Computed values

Within PBE0@PBE, the (10-10) surface of wurtzite CdS (P63mc) (7.3 Å film) is found to have a calculated band gap of 3.21 eV. In the lab, bulk CdS (hexagonal, P63mc) shows a band gap of 2.42 eV.
Within HSE06, R8 Si (R-3) is found to have a calculated band gap of 0.23 eV. In experiments on Si (Fd-3m), the band gap is 1.1 eV (bulk).
The (111) surface of body-centered cubic potassium metal (12.1 Å thick film) was studied in PBE, where its calculated band gap equals 0.00 eV. In experiments on bulk K (bcc, Im-3m), the band gap is 0 eV (a metal, no gap).
The (110) surface of zinc-blende cadmium(II) selenide (F-43m, #216) (6.5 Å thick film) was studied in PBE0@PBE, where its calculated band gap equals 3.03 eV. When bulk CdSe (zincblende, F-43m) is measured, the band gap is 1.67 eV.